| Crystal | System | Theory | Remark | Result |
|---|---|---|---|---|
| a free-standing (001) film of 6 cation layers cut from polar orthorhombic (Pca21) ZrO2 | polar axis c, 1×2 cell, with 1 × (O²⁻ added on the positive face and O²⁻ taken off on the negative face) per 53 Å² cell | PBEsol on r2SCAN+rVV10 geometries | not checked against measurements; it may have no barrier to the lower form; only metastable | γ_surf (mean of both faces) 1.74 J/m^2; energy with respect to the bulk monoclinic (P21/c) phase 536.0 meV per cation; vacuum level difference between the polar faces (positive minus negative) -0.51 eV |
| reaction Ir(cod)(Cp)* → Ir(cod)* + (Cp)* on Ir(211) | cod: 1,5-cyclooctadiene | r2SCAN+rVV10//rev-vdW-DF2 | the same calculation in rev-vdW-DF2 missed its lab check; the path may rise further; only an estimate, as no saddle converged | apparent activation energy relative to the gas-phase reactant -3.15 eV |
| the reaction CH3CH(CH3)OH* → CH3CH(CH2)OH* + H* on Mo(110) precovered with 8.0 Cl per nm² | 1.12 nm² cell | rev-vdW-DF2 | this method missed its lab check on clean surfaces' barriers; the barrier may be too high, as the path starts above the reactants' lowest state; the layer rearranges into a higher form than its reference, and a lower one may exist | apparent activation energy relative to the gas-phase reactant 1.13 eV; transition-state destabilization relative to the clean surface, both energies referenced to the gas (positive = less stable) 1.46 eV |
| fluorinated monoclinic HfO2(-111) surface (18.3 F/nm²) | surface F atom (bonded to Hf; 0.5 Å below the adsorbate-free surface's top heavy atom) beside intact adsorbed EtCOOH, adsorbed at an areal density of 0.76/nm² | HSE06 ΔSCF on r2SCAN+rVV10 geometries | its lab check passed, but had no case like this; the surface is metastable, as it has a lower form; a bond of the surface opens | F 1s BE (vs. E_vac of the adsorbate-free surface, one-point calibration to experiment) 691.17 eV |
| amorphous In-Ga-Zn oxide (In:Ga:Zn = 5:1:6) | O atom (bonded to 4 In; 3.55 Å from the defect) at interstitial H (charge +1; as a hydroxyl; nearest metals Ga at 2.4 Å, In at 2.6 Å, Zn at 2.9 Å, In at 3.1 Å and In at 3.2 Å) | HSE06 on r2SCAN geometries | such values missed their lab check; a learned potential made the glass | ¹⁷O quadrupole coupling constant (C_Q) 3.23 MHz |
| elementary step RhCl(CO)2* + Al* ⟶ Rh(CO)2* + AlCl* on Al-precovered Rh(211) at 5.6 Al per nm² | surface cell area 1.07 nm² | RPBE//rev-vdW-DF2 | - | transition-state destabilization relative to the clean surface, both energies referenced to the gas (positive = less stable) 0.76 eV |
| a-InGaZnO4 model prepared by cooling at 270 K/ps | O atom (bonded to 1 Ga and 2 Zn; 3.64 Å from the defect) at interstitial H (charge -1; as a hydroxyl; nearest metals Zn at 2.3 Å, Zn at 2.4 Å, In at 3.0 Å, Ga at 3.0 Å and In at 3.0 Å) | HSE06 on r2SCAN geometries | such values missed their lab check; a learned potential made the glass; metals trap two of the electrons, and in HSE06 such forms are almost never as stable as charge +1 | ¹⁷O quadrupole coupling constant (C_Q) 5.13 MHz |
| hydroxylated α-cristobalite SiO2(101) (single silanols, 4.9 OH/nm²) | band of the Si-O stretch of O bonded to Hf and Si (mixed with the Hf-O stretch of O bonded to Hf and Si; one mode per cell) at the reacting site before the step O-HfCl3* + H2O2 → O-HfCl2(OOH)* + HCl (earlier: HfCl4 binds at O-H and loses Cl as HCl), cell area 1.6 nm² | DFT-PBEsol | such values missed their lab check in r2SCAN+rVV10 | ω_harm 1009 cm^-1 |
| a-TiSi2O6 | one CH4 molecule, at the minimum-energy site of one simulation cell, centre 2.75 Å from the closest atom of the guest-free glass, closest contact H···O = 2.48 Å | rev-vdW-DF2 on r2SCAN+rVV10 geometries | not checked against measurements; a learned potential made the glass; bonds of the glass change; counted from a lower form of the glass | solution energy (relative to the free gas, negative if bound) 0.11 eV |
| formation of SiOCH(CH3)2* and an adsorbed iodine atom from SiIOCH(CH3)2* on silicon-terminated C49-type TiSi2(021) (Miller indices for a < c < b) | - | harmonic transition-state theory on rev-vdW-DF2 | this method missed its lab check on barriers; the surface itself rearranges; no saddle, as the path falls straight to the products | log₁₀ of the forward rate constant kf (s⁻¹) at 200 °C 12.6; log₁₀ of the forward rate constant kf (s⁻¹) at 300 °C 12.7; log₁₀ of the forward rate constant kf (s⁻¹) at 400 °C 12.7; log10 kb (s⁻¹ per site, unit coverages) at 300 °C 5.7 |
| (10-10) surface of GaN with one NH2 group bound to each outermost gallium atom and one hydrogen atom to each outermost nitrogen atom | surface Ga atom (bonded to 3 N, and to S of the adsorbate; 1.8 Å below the adsorbate-free surface's top heavy atom) beside the adsorbed product of the step NH2* + H2S → SH* + NH3, adsorbed at an areal density of 1.01/nm² | HSE06 ΔSCF on r2SCAN+rVV10 geometries | its lab check passed, but had no case like this; its calibration, in a metal, may not carry over; the product may have lower forms | Ga 2p3/2 BE (vs. E_vac of the adsorbate-free surface, one-point calibration to experiment) 1121.39 eV |
| wurtzite AlN | N(i)–N(i), q = +2, point group Cs | PBEsol at r2SCAN's lattice | - | d_min(N–N) at the defect 1.280 angstrom |
| non-crystalline Ga-Zn oxide of metal composition Ga:Zn = 5:1 | O atom (neighbours Ga at 1.81 Å (which has 3 O), Zn at 1.89 Å (4 O), Ga at 2.00 Å (5 O); 2.78 Å from the defect) at an O vacancy holding one H (charge +1; as H on metal; the missing O was bonded to 3 Ga; nearest metals Ga at 1.6 Å, Ga at 2.0 Å, Ga at 3.0 Å, Ga at 3.1 Å and Zn at 3.3 Å) | r2SCAN ΔSCF | not checked against measurements; a learned potential made the glass; includes a lasting rearrangement of the glass; without the cell's charged background, about 0.2 eV higher per unit of positive charge | O 1s BE shift vs. mean O BE of the defect-free film -0.58 eV |
| single Ir adatom at a type-A step edge (square microfacet) of Ag(111) | - | transition-state theory on r2SCAN+rVV10 | this method missed its lab check on barriers; the adatom is metastable, as it's lower once it enters or rearranges the surface; only a scale, as the barrier is under 3 kT | k_terrace per path for hopping (T = 100 °C) 8.6e+10 s⁻¹; k_terrace per path for hopping (T = 250 °C) 1.9e+11 s⁻¹; k_terrace per path for hopping (T = 400 °C) 3e+11 s⁻¹ |
| slab of hexagonal wurtzite Zn0.67Mg0.33O(0001) in contact on both sides with the N-terminated surface of short-circuited WN(0001) electrodes | 8-cation-plane film, minority cations ordered in zigzag chains, NiAs-prototype WN strained to the film's in-plane lattice, idealized abrupt single-domain geometry, layer index increasing along P | r2SCAN+rVV10 | not checked against measurements; an electrode reconstructed | layer-resolved density of states at EF for cation layer 7 0.015 per eV per cation; layer-resolved density of states at EF for cation layer 8 0.025 per eV per cation |
| gas-phase proton-transfer reaction TiClI3 + HCl → TiCl2I2 + HI | - | ωB97M-V//ωB97X-D3(BJ) | - | Eckart tunnelling factor κ at 100 °C for the highest TS 1.3; Eckart tunnelling factor κ at 200 °C for the highest TS 1.2; Eckart tunnelling factor κ at 300 °C for the highest TS 1.1; Eckart tunnelling factor κ at 400 °C for the highest TS 1.1 |